{"compound": "Pd adatom on Cu(100)", "method": "r2SCAN+rVV10", "remark": "this method missed its lab check on barriers", "hopping diffusion barrier in the easiest direction [eV]": 0.742, "barrier for exchange with a surface atom [eV]": 0.951}
{"compound": "one adsorbed Au atom on a (111)-oriented Al substrate compressed by 1.5% along both in-plane directions", "method": "DFT-PBEsol", "remark": "not checked against measurements", "hopping diffusion barrier in the easiest direction [eV]": 0.095, "barrier for exchange with a surface atom [eV]": 0.618}